Calculated properties

At the r2SCAN+rVV10 level, Hf-terminated SrHfO3(010) covered by TiN(001) (remark: this method failed a lab check: a work of adhesion's change between two substrates) shows a contact angle of 53 degrees.